First-principles data

According to AFQMC, SbPS (No. 1) has a cohesion energy of 3.164 eV per atom.
According to AFQMC, CsCaHClF (No. 47) has a cohesion energy of 3.682 eV per atom.
According to AFQMC, Ca₂AuP (No. 8) has a cohesion energy of 3.596 eV per atom.
At the AFQMC level, rock-salt CdS shows a cohesion energy of 2.783 eV per atom. In the lab, CdS (P63mc) shows a cohesive energy of 132 kcal/mol, or 2.86 eV per atom.
At the AFQMC level, alpha-Li₂O shows a cohesion energy of 4.035 eV per atom. Experiment gives Li2O (Fm-3m) a cohesive energy of 279.7 kcal/mol, or 4.043 eV per atom (experimental atomization energy per formula unit).
At the AFQMC level, ZnTe (R-3m) shows a cohesion energy of 2.356 eV per atom. Measurements on ZnTe (F-43m) find a cohesive energy of 2.4 eV per atom.
At the AFQMC level, TlO₃Br (No. 160) shows a cohesion energy of 2.617 eV per atom.
According to AFQMC, Ga2BN2As (Imm2) has a cohesion energy of 4.475 eV per atom.
At the AFQMC level, Cu₂B₂S₂TeSe (No. 5) shows a cohesion energy of 4.038 eV per atom.
According to AFQMC, zinc-blende MgSe (No. 216) has a cohesion energy of 3.585 eV per atom. Measurements on MgSe (phase not stated) find a cohesive energy of 662 kJ/mol (heats of formation).
At the AFQMC level, KInAs (No. 2) shows a cohesion energy of 2.650 eV per atom.
At the AFQMC level, LiGaO2 (R3m) shows a cohesion energy of 4.596 eV per atom.
According to AFQMC, Ba2AuAs (Fm-3m) has a cohesion energy of 3.617 eV per atom.
According to AFQMC, Li3Sb (Immm) has a cohesion energy of 2.688 eV per atom.
According to AFQMC, TlO₃Cl (No. 160) has a cohesion energy of 2.644 eV per atom.
According to AFQMC, CaO has a cohesion energy of 5.511 eV per atom. As measured, CaO (Fm-3m) has a cohesive energy of 5.59 eV per atom (298 K).